Calculated properties

β-Si₃N₄, interstitial oxygen, total spin moment of 1 μB in the -1 charge state and 0 μB in the -2 charge state
functional: DD-r2SCAN
remark: one charge is never the lowest (negative U)
generalised configuration coordinate offset ΔQ between the -1 and -2 charge states: 6.70 amu^½ Å
maximum ionic displacement between the -1 and -2 charge states: 0.84 Å

monoclinic HfO2 (space group P21/c), Y on Hf's site, net spin 2 μB at charge +1 and 1 μB at charge 0
functional: DD-r2SCAN
remark: the same atoms are lower as another defect
generalised configuration coordinate offset ΔQ between the +1 and 0 charge states: 3.58 amu^½ Å
maximum ionic displacement between the +1 and 0 charge states: 0.17 Å

Si, defect pair of a substitutional zinc impurity and a single vacancy, total spin moment of 0 μB in the 0 charge state and 1 μB in the -1 charge state
functional: r2SCAN
remark: it has rearranged away from the named sites
generalised configuration coordinate offset ΔQ between the 0 and -1 charge states: 0.49 amu^½ Å
maximum ionic displacement between the 0 and -1 charge states: 0.02 Å